Within DFT (r2SCAN), Sr₂Au₄GaGe₃ (P4̄m2) is found to have an absolute value of the nuclear quadrupole coupling constant of gallium of 19.0 MHz and a highest-frequency Ga NQR line of 9.48 MHz.

Within r²SCAN+U, CsCr2TiO8 (C2/m) is found to have an absolute value of the nuclear quadrupole coupling constant of chromium of 4.63 MHz, a highest-frequency Cr NQR line of 2.42 MHz, an electric field gradient Vzz at Ti of -1.49 ×10²¹ V/m², a η of the EFG at Ti of 0.79, an absolute value of the nuclear quadrupole coupling constant of titanium of 8.93 MHz and a highest-frequency Ti NQR line of 1.78 MHz.

U₃NiRu₂Al₃ (P6̄2m) was studied in DFT (r2SCAN), where its absolute value of the nuclear quadrupole coupling constant of ruthenium equals 159 MHz, its highest-frequency Ru NQR line equals 46.9 MHz, its electric field gradient Vzz at Al equals -0.60 ×10²¹ V/m², its η of the EFG at Al equals 0.74, its absolute value of the nuclear quadrupole coupling constant of aluminum equals 2.14 MHz and its highest-frequency Al NQR line equals 0.592 MHz.

Within DFT (r2SCAN), SrScGa (P4/nmm) is found to have an absolute value of the nuclear quadrupole coupling constant of scandium of 15.3 MHz, a highest-frequency Sc NQR line of 3.28 MHz, an electric field gradient Vzz at Ga of 5.76 ×10²¹ V/m², a η of the EFG at Ga of 0.00, an absolute value of the nuclear quadrupole coupling constant of gallium of 23.8 MHz and a highest-frequency Ga NQR line of 11.9 MHz.

Ba2HfTe2S2 (I4/mmm) was studied in r²SCAN+rVV10, where its absolute value of the nuclear quadrupole coupling constant of sulfur equals 2.06 MHz and its highest-frequency S NQR line equals 1.03 MHz.

Within DFT (r2SCAN), Zr₃Fe₄Ge₂ (P6̄2m) is found to have an absolute value of the nuclear quadrupole coupling constant of germanium of 7.07 MHz and a highest-frequency Ge NQR line of 1.17 MHz.

BaIrZn2Al (P4/mmm) was studied in DFT (r2SCAN), where its absolute value of the nuclear quadrupole coupling constant of zinc equals 48.8 MHz, its highest-frequency Zn NQR line equals 14.6 MHz, its electric field gradient Vzz at Al equals -8.01 ×10²¹ V/m², its η of the EFG at Al equals 0.00, its absolute value of the nuclear quadrupole coupling constant of aluminum equals 28.4 MHz and its highest-frequency Al NQR line equals 8.52 MHz.

Within r²SCAN+U, Sr₂CrMoO₆ (P2₁/c) is found to have an absolute value of the nuclear quadrupole coupling constant of chromium of 11.4 MHz, a highest-frequency Cr NQR line of 5.89 MHz, an electric field gradient Vzz at Mo of 9.39 ×10²¹ V/m², a η of the EFG at Mo of 0.06, an absolute value of the nuclear quadrupole coupling constant of molybdenum of 5.00 MHz and a highest-frequency Mo NQR line of 1.50 MHz.

Within DFT (r2SCAN), CaRu₂Ge₂ (I4/mmm) is found to have an absolute value of the nuclear quadrupole coupling constant of ruthenium of 77.5 MHz, a highest-frequency Ru NQR line of 23.2 MHz, an electric field gradient Vzz at Ge of 8.01 ×10²¹ V/m², a η of the EFG at Ge of 0.00, an absolute value of the nuclear quadrupole coupling constant of germanium of 38.0 MHz and a highest-frequency Ge NQR line of 6.33 MHz.

SrCaCu₂H₆ (C2/c) was studied in DFT (r2SCAN), where its absolute value of the nuclear quadrupole coupling constant of calcium equals 2.01 MHz, its highest-frequency Ca NQR line equals 0.394 MHz, its electric field gradient Vzz at Cu equals -4.96 ×10²¹ V/m², its η of the EFG at Cu equals 0.87, its absolute value of the nuclear quadrupole coupling constant of copper equals 26.4 MHz and its highest-frequency Cu NQR line equals 14.8 MHz.

BeCoSi₂O₆ (Ibam) was studied in r²SCAN+U, where its absolute value of the nuclear quadrupole coupling constant of cobalt equals 90.9 MHz, its highest-frequency Co NQR line equals 19.5 MHz, its electric field gradient Vzz at Si equals -1.50 ×10²¹ V/m² and its η of the EFG at Si equals 0.85.

Sc₄C₂TeS (P6̄m2) was studied in DFT (r2SCAN), where its absolute value of the nuclear quadrupole coupling constant of sulfur equals 2.40 MHz and its highest-frequency S NQR line equals 1.20 MHz.

Zr₄Bi₂AsP (P3̄m1) was studied in DFT (r2SCAN), where its absolute value of the nuclear quadrupole coupling constant of arsenic equals 8.66 MHz, its highest-frequency As NQR line equals 4.33 MHz, its electric field gradient Vzz at P equals 0.30 ×10²¹ V/m² and its η of the EFG at P equals 0.00.

Within DFT (r2SCAN), K₂MnCr₂S₆ (C2/m) is found to have an absolute value of the nuclear quadrupole coupling constant of manganese of 7.60 MHz, a highest-frequency Mn NQR line of 2.22 MHz, an electric field gradient Vzz at Cr of 0.95 ×10²¹ V/m², a η of the EFG at Cr of 0.18, an absolute value of the nuclear quadrupole coupling constant of chromium of 3.45 MHz and a highest-frequency Cr NQR line of 1.73 MHz.

La₂Pt₄GaAl (P3̄m1) was studied in DFT (r2SCAN), where its absolute value of the nuclear quadrupole coupling constant of gallium equals 35.3 MHz, its highest-frequency Ga NQR line equals 17.7 MHz, its electric field gradient Vzz at Al equals 3.11 ×10²¹ V/m², its η of the EFG at Al equals 0.00, its absolute value of the nuclear quadrupole coupling constant of aluminum equals 11.0 MHz and its highest-frequency Al NQR line equals 3.31 MHz.

Li₃Cu₃MnO₈ (R3̄m) was studied in r²SCAN+U, where its absolute value of the nuclear quadrupole coupling constant of copper equals 10.9 MHz, its highest-frequency Cu NQR line equals 5.56 MHz, its electric field gradient Vzz at Mn equals 1.03 ×10²¹ V/m², its η of the EFG at Mn equals 0.00, its absolute value of the nuclear quadrupole coupling constant of manganese equals 8.25 MHz and its highest-frequency Mn NQR line equals 2.48 MHz.

NH4NaMnP2O7·3H2O (Cc) was studied in r²SCAN+U, where its absolute value of the nuclear quadrupole coupling constant of manganese equals 18.6 MHz, its highest-frequency Mn NQR line equals 5.01 MHz, its electric field gradient Vzz at N equals 0.79 ×10²¹ V/m², its η of the EFG at N equals 0.65, its absolute value of the nuclear quadrupole coupling constant of nitrogen equals 0.388 MHz and its highest-frequency N NQR line equals 0.354 MHz.

Within DFT (r2SCAN), ordered Ta₀.₅Nb₀.₅Mo (P4/mmm) is found to have an absolute value of the nuclear quadrupole coupling constant of niobium of 4.52 MHz, a highest-frequency Nb NQR line of 0.753 MHz, an electric field gradient Vzz at Mo of 1.42 ×10²¹ V/m², a η of the EFG at Mo of 0.95, an absolute value of the nuclear quadrupole coupling constant of molybdenum of 0.758 MHz and a highest-frequency Mo NQR line of 0.202 MHz.

Within DFT (r2SCAN), MgIn2Sn6 (C2/m) is found to have an absolute value of the nuclear quadrupole coupling constant of indium of 135 MHz and a highest-frequency In NQR line of 22.5 MHz.

K₂YbCuCl₆ (Fm3̄m) was studied in r²SCAN+rVV10, where its absolute value of the nuclear quadrupole coupling constant of copper equals 2.14 MHz, its highest-frequency Cu NQR line equals 1.07 MHz, its electric field gradient Vzz at Cl equals 6.93 ×10²¹ V/m², its η of the EFG at Cl equals 0.04, its absolute value of the nuclear quadrupole coupling constant of chlorine equals 13.7 MHz and its highest-frequency Cl NQR line equals 6.85 MHz.

Within DFT (r2SCAN), Sr2Pd6InSb (C2/m) is found to have an absolute value of the nuclear quadrupole coupling constant of indium of 463 MHz, a highest-frequency In NQR line of 77.0 MHz, an electric field gradient Vzz at Sb of -9.16 ×10²¹ V/m², a η of the EFG at Sb of 0.64, an absolute value of the nuclear quadrupole coupling constant of antimony of 120 MHz and a highest-frequency Sb NQR line of 33.8 MHz.

Within DFT (r2SCAN), LaNi₂Al₅ (Immm) is found to have an absolute value of the nuclear quadrupole coupling constant of nickel of 6.79 MHz and a highest-frequency Ni NQR line of 3.64 MHz.

RbLiHgSe₂ (I4̄m2) was studied in r²SCAN+rVV10, where its absolute value of the nuclear quadrupole coupling constant of lithium equals 0.038 MHz, its highest-frequency Li NQR line equals 0.019 MHz, its electric field gradient Vzz at Se equals -20.7 ×10²¹ V/m² and its η of the EFG at Se equals 0.65.

NiRhGaAl (Pmmm) was studied in DFT (r2SCAN), where its absolute value of the nuclear quadrupole coupling constant of aluminum equals 3.77 MHz and its highest-frequency Al NQR line equals 1.03 MHz.